Simulation summary

Crystal, Symmetry, Functional, Result
Ca2Y3Mg2, Cmmm, DFT-r2SCAN, (ρλ)_max (worst transport axis) 48.6 ×10⁻¹⁶ Ω m²; current spin polarization -1 %
Sr2SnAs2, #127, r2SCAN+rVV10, (ρλ)_max (worst transport axis) 26.8 ×10⁻¹⁶ Ω m²
Cu13As2, P-1, DFT-r2SCAN, (ρλ)_max (worst transport axis) 15.7 ×10⁻¹⁶ Ω m²
Ca3Ir4Ga7, #12, DFT-r2SCAN, (ρλ)_max (worst transport axis) 32.4 ×10⁻¹⁶ Ω m²
Sc2GeTe, #166, DFT-r2SCAN, (ρλ)_max (worst transport axis) 65.0 ×10⁻¹⁶ Ω m²
Au2CuGa, P4/mmm, DFT-r2SCAN, (ρλ)_max (worst transport axis) 10.1 ×10⁻¹⁶ Ω m²
ZrMn2CP, #63, DFT-r2SCAN, (ρλ)_max (worst transport axis) 39.9 ×10⁻¹⁶ Ω m²
Sc6As5Te, #12, DFT-r2SCAN, (ρλ)_max (worst transport axis) 33.4 ×10⁻¹⁶ Ω m²
Y4SnPS2, P2/m, DFT-r2SCAN, (ρλ)_max (worst transport axis) 25.6 ×10⁻¹⁶ Ω m²
SrPtSn2, #11, DFT-r2SCAN, (ρλ)_max (worst transport axis) 28.9 ×10⁻¹⁶ Ω m²
NiRh5Zn2B2, #127, DFT-r2SCAN, (ρλ)_max (worst transport axis) 33.3 ×10⁻¹⁶ Ω m²; current spin polarization 17 %
ZrAu, #123, DFT-r2SCAN, (ρλ)_max (worst transport axis) 9.44 ×10⁻¹⁶ Ω m²
MgAg5, #65, DFT-r2SCAN, (ρλ)_max (worst transport axis) 10.0 ×10⁻¹⁶ Ω m²
SnSb11, P3m1, r2SCAN+rVV10, (ρλ)_max (worst transport axis) 49.5 ×10⁻¹⁶ Ω m²
ordered CaPd2Ge0.5Si1.5, #115, DFT-r2SCAN, (ρλ)_max (worst transport axis) 30.1 ×10⁻¹⁶ Ω m²
Ba4Pd3Ag, #25, DFT-r2SCAN, (ρλ)_max (worst transport axis) 35.3 ×10⁻¹⁶ Ω m²
Sr5In2Sn, #140, DFT-r2SCAN, (ρλ)_max (worst transport axis) 118 ×10⁻¹⁶ Ω m²; current spin polarization 4 %
FeRh4Cu, #123, DFT-r2SCAN, (ρλ)_max (worst transport axis) 10.7 ×10⁻¹⁶ Ω m²
VRh2Cu, #123, DFT-r2SCAN, (ρλ)_max (worst transport axis) 15.1 ×10⁻¹⁶ Ω m²; current spin polarization 31 %
Sc6AsP3, P21/m, DFT-r2SCAN, (ρλ)_max (worst transport axis) 63.4 ×10⁻¹⁶ Ω m²
Co2PdPtGe2, #99, DFT-r2SCAN, (ρλ)_max (worst transport axis) 51.8 ×10⁻¹⁶ Ω m²
HfPtGa2, Cmcm, DFT-r2SCAN, (ρλ)_max (worst transport axis) 21.5 ×10⁻¹⁶ Ω m²
Ba2Rh3Bi4, #69, r2SCAN+rVV10, (ρλ)_max (worst transport axis) 54.7 ×10⁻¹⁶ Ω m²; current spin polarization 47 %
LaY4Se6, #63, r2SCAN+rVV10, (ρλ)_max (worst transport axis) 134 ×10⁻¹⁶ Ω m²
Sr2Ni17, #166, DFT-r2SCAN, (ρλ)_max (worst transport axis) 15.5 ×10⁻¹⁶ Ω m²; current spin polarization 44 %
La2Mg6Ag3, P-62m, DFT-r2SCAN, (ρλ)_max (worst transport axis) 23.1 ×10⁻¹⁶ Ω m²; current spin polarization -4 %
BaCa4Si3, P4/mmm, DFT-r2SCAN, (ρλ)_max (worst transport axis) 166 ×10⁻¹⁶ Ω m²
RhAl8, #139, DFT-r2SCAN, (ρλ)_max (worst transport axis) 9.47 ×10⁻¹⁶ Ω m²
FePt5Ga2, #65, DFT-r2SCAN, (ρλ)_max (worst transport axis) 37.4 ×10⁻¹⁶ Ω m²
ordered Ba0.5Ca0.5GaSi, #194, DFT-r2SCAN, (ρλ)_max (worst transport axis) 30.0 ×10⁻¹⁶ Ω m²
BaZr2S4, #63, DFT-r2SCAN, (ρλ)_max (worst transport axis) 122 ×10⁻¹⁶ Ω m²
Ba2Au3In4Sn, #115, DFT-r2SCAN, (ρλ)_max (worst transport axis) 36.3 ×10⁻¹⁶ Ω m²